Formula, Theory, Remark, Result
MoB(001) on AlGaN2(010) [wurtzite (10-10)], r2SCAN+rVV10, this method failed a lab check: work of separation, work of separation 2.09 J m-2
HfSiS(001) on BaSe(100), r2SCAN+rVV10, -, minimum distance across the interface d_min 3.43 angstrom; interfacial dipole energy 0.453 eV